DFT results

compound	symmetry	system	functional	remark	result
*(CH₃)₃CNH → *(CH₃)₃CN + *H over Mo(111)	-	-	rev-vdW-DF2	not checked against measurements	reaction energy for separately adsorbed reactants and products -0.16 eV
Nb5Cu4Si4	I4/m	r2SCAN structure	r²SCAN	-	mean Fermi velocity v_F 3.68 ×10⁵ m/s
the aqueous equilibrium [Cu(H2O)4]⁺ + C3H3N2⁻ ⇌ [Cu(C3H4N2)(OH)] + 3 H2O	-	ligand, in any protonation state: imidazole	PBE0-D3(BJ)/SMD//B3LYP-D4 with no outer waters	the same calculation in ωB97M-V/SMD missed its lab check; the method's mean absolute error on like measurements is 8.8 log units	log10 of the complex formation constant at 25 °C 20.1
Zn–Ir pair (neutral atoms, isolated)	-	most stable electronic state found, E = 0 for the dissociated atoms	scalar-relativistic CCSD(T)	not checked against measurements; lacks spin-orbit coupling, which matters here	interaction potential at an internuclear distance of 1 Å 169.3 eV; interaction potential at an internuclear distance of 1.1 Å 105.7 eV; interaction potential at an internuclear distance of 1.2 Å 66.78 eV; interaction potential at an internuclear distance of 1.4 Å 26.91 eV; interaction potential at an internuclear distance of 1.5 Å 16.87 eV; interaction potential at an internuclear distance of 2 Å 0.610 eV
Pt(MeCp)Me3 adsorbed on W(110), with half a layer of O in threefold hollows (2×1)	-	associative (non-dissociative) adsorption at 0.88 nm⁻²	r2SCAN+rVV10	not checked against measurements	adsorption energy (negative if bound) -0.96 eV
monoclinic HfO2	P21/c	interstitial Ti, in the lowest form on its migration path	r²SCAN	a rival form or path lies close; an unsure charge correction; not checked against measurements	relaxation volume for q = +4, E_F at the VBM 11.9 Å^3; defect relaxation volume in charge state +4 at E_F = E_CBM 15.3 Å^3
cleavage of the Si–N bond of the silicon nitride cluster model Si(NH₂)(OH)₂-N(SiH₃)₂ by HF in aqueous solution	-	with 3 extra explicit water molecules and 1 M etchant, via an associative route	ωB97M-V/C-PCM//B3LYP-D4	this method missed its lab check; probably overstates the barrier, as another protonated group would leave first; a lower path may exist; ωB97M-V's Si-N barriers are far below those from measured etch rates	activation free energy at 25 °C (largest rise from the reactants or any earlier minimum) 73.2 kJ mol⁻¹; common logarithm of the transition-state theory (TST) rate per bond per second in 1 molar etchant at 25 °C 0.0
MoSi2	I4/mmm	C11b structure, in shear on (001) along [110], other stresses relaxed	r²SCAN	not checked against measurements	engineering shear strain at peak shear stress 24.5 %
WSi2	I4/mmm	Mo migration by the interstitial mechanism	optB86b-vdW on r2SCAN geometries	not checked against measurements; may not be converged with the cell's size	solution energy at the highest saddle point, relative to bulk Mo 9.07 eV
amorphous In-Zn oxide (In:Zn = 1:1)	-	O atom (bonded to 4 In; 3.77 Å from the defect) at interstitial H (charge -1; as H on metal; nearest metals Zn at 1.7 Å, Zn at 1.8 Å, In at 2.8 Å, Zn at 2.9 Å and Zn at 3.1 Å)	r²SCAN	not checked against measurements; a learned potential made the glass; usually not the lowest form at this charge; without the cell's charged background, about 0.2 eV higher per unit of positive charge; with the core hole its sign may differ	initial-state O 1s core-level shift (CLS) from the mean O binding energy in the defect-free film 0.06 eV; O 1s binding energy shift without final-state effects, relative to the same atom in the absence of the defect -0.05 eV
pristine amorphous InGaZnO₄ surface	-	etch step *Zn + *OH + HF(g) → *Zn-F + H2O(g) (HF turning OH into H2O, with its F going to Zn; once the site has reacted with 1 HF), 1.16 nm^2 surface supercell	r2SCAN+rVV10	not checked against measurements; one patch of a glass that a learned potential made; other bonds change too	reaction energy from the separated reactants to the separated products 0.41 eV; reaction energy before product desorption, relative to the separated reactants -1.40 eV; desorption energy (E_des) of the gas-phase product 1.81 eV
HF-induced splitting of SiF₃-OSiH₃ (SiO₂ model cluster) at its Si–O bond with H₃O⁺ as co-reactant under aqueous conditions	-	with 3 extra water molecules treated explicitly, 1 mol L⁻¹ preassembled etchant, via an associative pathway	r2SCAN-D4/SMD//B3LYP-D4	this method missed its lab check	ΔG of the product complex vs. separated reactants (25 °C) 31.6 kJ mol⁻¹
an isolated pair of neutral N and Ga atoms	-	lowest electronic state found, head-on collision, by centre-of-mass energy	scalar-relativistic MP2	not checked against measurements	turning-point distance for a collision energy of 1 eV 1.445 angstrom; turning-point distance for a collision energy of 3 eV 1.324 angstrom; turning-point distance for a collision energy of 10 eV 1.174 angstrom; turning-point distance for a collision energy of 30 eV 0.994 angstrom; turning-point distance for a collision energy of 100 eV 0.758 angstrom; turning-point distance for a collision energy of 300 eV 0.557 angstrom
m-ZrO₂	-	zirconium self-interstitial (Zrᵢ), charge -1, spin 1/2, about C1 symmetry, nucleus: Zr with 6 O at 2.13 to 2.48 Å and 2 Zr at 2.63 to 2.67 Å, part of the defect, 2.67 Å from the atom with the most spin	HSE	hardly checked against measurements for such a metal; the orbital term is left out, and may be large; the isotropic part lacks core polarization	Zr-91 spin-dipolar hyperfine constant A_dip (A∥ = A_iso + 2A_dip) -27.8 MHz
Si-Si bond cleavage in Si(SiH₃)F₂-SiH₃ (a cluster model of silicon) by F⁻ in aqueous solution	-	with 3 extra explicit water molecules and 1 M etchant, via an associative route	ωB97M-V/C-PCM//B3LYP-D4	this method missed its lab check; no saddle was found, so a constrained structure stands in for it; in ωB97M-V/SMD it lies below a neighboring minimum, so is no barrier from that side	Gibbs free energy of the first transition state (Si-F bond formation) relative to the separated reactants at 25 °C 31.0 kJ mol⁻¹
oxygen vacancy after addition of 2 F in the near-interface region of Al₂O₃ (amorphous) on In₂O₃(001) (bixbyite)	-	distance from interface 1 into the amorphous Al₂O₃: 0.1 Å	r²SCAN	one site in one model; includes a wider rearrangement of the stack; not checked against measurements	total binding energy with respect to 2 isolated F atoms (positive = stable), with the charge state held at 0 9.98 eV
Cr–Rh pair (neutral atoms, isolated)	-	energies in the center-of-mass system, collision at zero impact parameter, lowest state found	scalar-relativistic MP2	not checked against measurements; far from CCSD(T), as second order isn't enough	turning-point distance for a collision energy of 3 eV 1.495 angstrom; turning-point distance for a collision energy of 10 eV 1.365 angstrom; turning-point distance for a collision energy of 30 eV 1.216 angstrom
cleavage of the Si–N bond of the silicon nitride cluster model SiF₃-N(SiH₃)₂ by H₂SO₄ in aqueous solution	-	with 3 extra water molecules treated explicitly, 1 mol L⁻¹ preassembled etchant, via an associative pathway	ωB97M-V/C-PCM//B3LYP-D4	this method missed its lab check; in ωB97M-V/SMD it lies below a neighboring minimum, so is no barrier from that side	Gibbs energy ΔG of transition state 3 (hydrogen transfer step) with respect to infinitely separated reactants at 25 °C 30.8 kJ mol⁻¹
P–La pair (neutral atoms, isolated)	-	lowest-energy electronic solution found, classical scattering integral over the repulsive part of the pair potential, energy as E_CM	scalar-relativistic Hartree-Fock	not checked against measurements	elastic momentum-transfer cross section Q_m at 100 eV 4.74 Å²; elastic momentum-transfer cross section Q_m at 300 eV 2.77 Å²; elastic momentum-transfer cross section Q_m at 1000 eV 1.33 Å²; elastic momentum-transfer cross section Q_m at 3000 eV 0.636 Å²
substitutional nitrogen impurity (N_O) in amorphous In-Ga-Zn-O of composition In:Ga:Zn = 2:1:1	-	fourfold O site in the pristine host, with Zn at 1.97 Å and In at 2.16, 2.18 and 2.26 Å	HSE	a learned potential made the glass; not checked against measurements, and a related check on crystals missed; one site in one model	O vacancy filling energy relative to ½N₂ (q = 0 empty, q = -1 filled, E_F at the CBM, negative if exothermic) 0.49 eV; O vacancy filling energy relative to ½N₂ (q = +2 empty, q = -1 filled, E_F at the CBM, negative if exothermic) 0.77 eV
CH₃-functionalized a-SiO₂ with 4.1 Si-CH₃ sites per nm²	-	Zr atom (in a molecule with no bond to the surface; bonded to 4 N) of intact adsorbed Zr(NEtMe)4, 0.69 nm⁻² coverage	r2SCAN+rVV10	one small patch, and a learned potential made the glass	shortest Zr–N bond length 2.05 angstrom; d_max(Zr–N) 2.08 angstrom; height h above the top non-H atom of the adsorbate-free slab 2.1 angstrom
amorphous Ga-Zn oxide (Ga:Zn = 1:5)	-	Zn atom (bonded to 4 O at 1.88 to 2.12 Å), defect-free, quenched sample 2	r²SCAN	such values missed their lab check; a learned potential made the glass; the sign means little, as η is near 1	nuclear quadrupole coupling constant C_Q of ⁶⁷Zn -31.7 MHz; EFG asymmetry parameter η 0.90
gas-phase reaction WOI3 → WI3 + O	-	-	optB88-vdW//PBE0-D3(BJ)	not checked against measurements	reaction enthalpy Δ_rH at T = 298 K 736.8 kJ mol⁻¹
cubic diamond (C)	-	carbon self-interstitial (Cᵢ), lowest-energy configuration for each charge state	r²SCAN	the spin is unsure	(+/0) donor level above the valence band 0.55 eV; pressure derivative of the (+1/0) level position above the valence-band maximum 1 meV/GPa; shift per unit pressure of the (+1/0) trap depth measured from the conduction band edge, E_C − E_T 4 meV/GPa
gas-phase dissociative ionization e⁻ + ZnEt(OH) → ZnEt + OH⁺ + 2 e⁻	-	-	PBE0-D3(BJ)//ωB97X-D3(BJ)	not checked against measurements	thermochemical threshold E_th(0 K) 17.11 eV
wurtzite GaN co-doped with Zn (25% of cation sites) and Si (25% of cation sites)	-	zero stress, single Ga₂₄Zn₁₂Si₁₂N₄₈ SQS, monodomain state	GGA-PBEsol	not checked against measurements	e33 0.78 C/m²; e31 -0.39 C/m²; e15 -0.28 C/m²; effective thin-film piezoelectric coefficient e31,f -0.60 C/m²
H transfer to the surface, AlH₂(CH₃CH(CH₃)O)* → AlH(CH₃CH(CH₃)O)* + H*, on Al-terminated Al₃Ti(110)	-	-	harmonic transition-state theory on r2SCAN+rVV10//rev-vdW-DF2	the same calculation in rev-vdW-DF2 missed its lab check on barriers	log10 of the rate constant of the forward reaction in s⁻¹ at 200 °C 9.4; log10 of the rate constant of the forward reaction in s⁻¹ at 300 °C 10.1; log10 of the rate constant of the forward reaction in s⁻¹ at 400 °C 10.6; log10 of the site-normalized backward rate constant in s⁻¹ at unit coverages, 300 °C 10.1; log10 of the reaction probability per gas-surface collision at 300 °C 0.0
gaseous BH3(NHMe2)	-	name: (dimethylamine)trihydridoboron	ωB97M-V//ωB97X-D3(BJ)	-	contribution of hydrogen 1s atomic orbitals to the molecular orbital that loses an electron on vertical ionization 54 %; contribution of boron 2p atomic orbitals to the molecular orbital that loses an electron on vertical ionization 39 %; contribution from outside the free atoms' occupied shells to the orbital emptied by vertical ionisation 5 %; root-mean-square radius of the orbital emptied on vertical ionisation 1.4 angstrom
diamond-structure Ge (Fd-3m) in which Bi replaces 1.85% of the atoms (N_Bi = 8.1×10²⁰ cm⁻³)	-	neutral dopants on a regular lattice, r2SCAN cell of the dopant-free crystal, SOC off, L valley used for the CBM	HSE06 on r2SCAN geometries	not checked against measurements	E_V(doped) − E_V(undoped) with the host cores aligned -0.042 eV; valence-band-edge spectral weight after doping 99 %; Bi-projected weight of the valence-band edge 3.1 %; E_C(doped) − E_C(undoped) with the host cores aligned -0.114 eV; spectral weight retained by the conduction band edge 96 %; fraction of the conduction band edge state on bismuth 3.9 %
reaction Rh(cyclo[CH2CH2CHCHCH2CHCHCH])(acac)* → Rh(acac)* + cyclo[CH2CH2CHCHCH2CHCHCH]* on Rh(211)	-	acac: acetylacetonate	optB88-vdW//rev-vdW-DF2	the same calculation in rev-vdW-DF2 missed its lab check	activation energy from the adsorbed reactant 0.51 eV
amorphous Al₂O₃ with 7.2 OH/nm²	-	reaction Hf(NO3)4 → Hf(NO3)3* + NO3*, simulation cell cross-section 1.11 nm²	HSE06-D3(BJ)//r2SCAN+rVV10	not checked against measurements; one patch of a glass that a learned potential made; other bonds change too; the slab has a lower form	E(adsorbed products) − E(separated reactants), with the surface annealed -1.78 eV
Al₀.₇₅Sc₀.₂₅N:Mg,O (rock salt, Mg cation fraction 4.17%, O anion fraction 4.17%)	-	zero stress, one Al₃₄Sc₁₂Mg₂N₄₆O₂ special quasirandom structure (SQS)	r2SCAN+rVV10	not checked against measurements	cell parameter a 4.179 angstrom